HSE06 hybrid DFT run on interstitial O near the interface of amorphous SiO2 on amorphous InGaZnO4 (model 2), 5.2 Å into the amorphous InGaZnO4 from interface 2, bonded to 1 O at charge +2, bonded to 1 Si + 2 Zn at charge -2 (remark: one site in one model; the defect moves or rebonds away from this site; its depth differs with its charge; this method missed its lab check) finished: thermodynamic transition level ε(+1/0) relative to the valence band maximum of amorphous InGaZnO₄ = 1.15 eV, energy from the +1/0 transition level up to the amorphous InGaZnO₄ CBM = 1.47 eV, thermodynamic transition level ε(+1/0) relative to the valence band maximum of amorphous SiO₂ = 1.89 eV, energy from the +1/0 transition level up to the amorphous SiO₂ CBM = 5.58 eV, thermodynamic transition level ε(0/-2) relative to the valence band maximum of amorphous InGaZnO₄ = 1.59 eV, energy from the 0/-2 transition level up to the amorphous InGaZnO₄ CBM = 1.03 eV
HISS run on near-interface O vacancy with added NH, for a-Al₂O₃ on a-InGaZnO₄, distance from interface 1 into the amorphous InGaZnO₄: 1.5 Å (remark: one site in one model; a metastable level in HSE06; the glass itself may hold the carrier; the passivant doesn't stay bonded at the defect; includes a wider rearrangement of the stack; an unsure charge correction; the same calculation in HSE06 missed its lab check) finished: thermodynamic transition level ε(+5/+4) relative to the valence band maximum of amorphous InGaZnO₄ = 3.06 eV
TASK run on C on O's site with added H near the interface of amorphous HfO2 on amorphous InGaZnO4, 0.9 Å into the amorphous InGaZnO4 from interface 1 (remark: one site in one model; one charge is only metastable; includes a wider rearrangement of the stack; an unsure charge correction; the same calculation in HSE06 missed its lab check) finished: thermodynamic transition level ε(+3/+2) relative to the valence band maximum of amorphous InGaZnO₄ = 4.22 eV